SnZrS4 in P2/m, No. 10, 2D form, 2 layers / revPBE / electron affinity: 6.3 eV
lutetium niobate (LuNbO4) in I4_1/amd, No. 141, (110) surface plane, 7.6 Å film / DFT (PBEsol) / ionization potential: 7.4 eV
Rh2GeSi in Pmn2_1, No. 31 / DFT (PBE) (remark: without LO-TO splitting) / highest zone-center phonon: 359 cm-1
K in Im3̄m, substitutional Rb dopant, 1 in 32 / DFT (PBE) / density of states within about 0.4 eV of the Fermi level: 0.797 states/eV per atom